Computed values

Q: What does harmonic transition-state theory on RPBE//rev-vdW-DF2 give for NHNH* dissociation to NHN* + H* at the (0001) surface of ruthenium?
A: The log10 of the forward rate constant in s⁻¹ (200 °C) is 4.1, the log10 of the forward rate constant in s⁻¹ (300 °C) is 5.8, the log10 of the forward rate constant in s⁻¹ (400 °C) is 6.9, the log10 of the backward rate constant in s⁻¹ (300 °C, per site at unit coverages) is 2.7 and the log10 of the reaction probability per collision from the gas (300 °C) is 0.0.

Task: estimate the harmonic transition-state theory on r2SCAN+rVV10//rev-vdW-DF2 result for the reaction Ir(MeCp)(chd)* + O* → Ir(cyclo[CH2CHCHCHCHCH])(MeCp)* + OH* on Ir(111) precovered with 7.4 O per nm² (1.61 nm² cell, chd: 1,3-cyclohexadiene) (remark: the same calculation in rev-vdW-DF2 missed its lab check on clean surfaces' barriers; an adsorbed state may be short-lived; the barrier may be too high, as the path starts above the reactants' lowest state; may be too fast, as any rise to the separated fragments isn't counted).
Answer: log10 of the forward rate constant in s⁻¹ (200 °C, per site at unit coverages) 2.1, log10 of the forward rate constant in s⁻¹ (300 °C, per site at unit coverages) 4.1 and log10 of the forward rate constant in s⁻¹ (400 °C, per site at unit coverages) 5.6

Task: estimate the harmonic transition-state theory on optB88-vdW//rev-vdW-DF2 result for the reaction Mo(N(CH3)2)* → Mo* + N(CH3)2* on Mo(110) precovered with 10.7 O per nm² (1.12 nm² cell) (remark: the same calculation in rev-vdW-DF2 missed its lab check on clean surfaces' barriers; the layer rearranges into a higher form than its reference, and a lower one may exist; the layer has a lower arrangement that the search missed; the barrier may be too high, as the path starts above the reactants' lowest state).
Answer: log10 of the forward rate constant in s⁻¹ (200 °C) -2.5, log10 of the forward rate constant in s⁻¹ (300 °C) 0.2 and log10 of the forward rate constant in s⁻¹ (400 °C) 2.1

Task: estimate the harmonic transition-state theory on RPBE//rev-vdW-DF2 result for the conversion of adsorbed CH2CHCHO and adsorbed oxygen into adsorbed CHCHCHO and adsorbed OH on Cu(111).
Answer: log10 of the forward rate constant in s⁻¹ (200 °C, per site at unit coverages) 4.6, log10 of the forward rate constant in s⁻¹ (300 °C, per site at unit coverages) 6.2, log10 of the forward rate constant in s⁻¹ (400 °C, per site at unit coverages) 7.2 and log10 of the backward rate constant in s⁻¹ (300 °C, per site at unit coverages) 3.7

Q: What does harmonic transition-state theory on r2SCAN+rVV10//rev-vdW-DF2 give for the surface reaction cyclo[CH2CH2CH2CH2CH](ads) → cyclo[CH2CH2CH2CHCH](ads) + H(ads) on Rh(211) (remark: the same calculation in rev-vdW-DF2 missed its lab check on barriers; the slab's lower magnetic state isn't used)?
A: The log10 of the forward rate constant in s⁻¹ (200 °C) is 13.0, the log10 of the forward rate constant in s⁻¹ (300 °C) is 13.1, the log10 of the forward rate constant in s⁻¹ (400 °C) is 13.1 and the log10 of the backward rate constant in s⁻¹ (300 °C, per site at unit coverages) is 7.0.

Task: estimate the harmonic transition-state theory on r2SCAN+rVV10//rev-vdW-DF2 result for the reaction NH3* + Br* → NH2* + HBr* on Si-terminated NbSi2(10-12) (remark: the same calculation in rev-vdW-DF2 missed its lab check on barriers).
Answer: log10 of the forward rate constant in s⁻¹ (200 °C, per site at unit coverages) -0.2, log10 of the forward rate constant in s⁻¹ (300 °C, per site at unit coverages) 2.1, log10 of the forward rate constant in s⁻¹ (400 °C, per site at unit coverages) 3.6 and log10 of the backward rate constant in s⁻¹ (300 °C, per site at unit coverages) 9.1